Computed values

DFT (PBEsol) predicts that the (11-20) surface of ScAlN2 in P3m1 (8.3 Å film) has an E_surf of 1.6 J/m².

hybrid DFT (HSE06) gives trigonal intermetallic RuAgCu2 in P3m1, no. 156 (remark: doubtful) a net spin moment of 0.4 Bohr magnetons per atom.

r2SCAN+D3(BJ) gives monoclinic SbS in Cm, no. 8 (remark: doubtful) a density of electronic states g(E) within roughly 0.4 eV on either side of the Fermi level of 0.117 states/eV per atom.

SevenNet-0 (machine-learned potential) gives CsRbNa4AsP in C2 (remark: doubtful: it relaxed to a cell whose proportions differ from the given one's by over 8%) a modulus of rigidity (Hill average) of 8.29 GPa, a Young's modulus (Voigt–Reuss–Hill average) of 20.57 GPa, a maximum zone-centre vibrational frequency of the computational cell of 206.3 cm^-1, an alloy formation enthalpy from the Pmm2 parent compounds CsRbNa4As2 and CsRbNa4P2 of 1.082 meV/atom, a Voigt-Reuss-Hill Poisson ratio ν_VRH of 0.240 and a polycrystalline P-wave velocity of 3.060 km/s.